We ran r²SCAN on an O atom (bonded to 1 In and 2 Ga; 3.89 Å from the defect) at interstitial H (charge +1; as a hydroxyl; nearest metals Ga at 2.4 Å, Zn at 2.6 Å, Ga at 2.6 Å, In at 2.7 Å and In at 2.7 Å) in amorphous InGaZnO4 (cooled at 270 K/ps) (remark: such values missed their lab check; a learned potential made the glass) and found that its ¹⁷O quadrupolar coupling constant C_Q is 5.27 MHz and its EFG asymmetry parameter η is 0.74.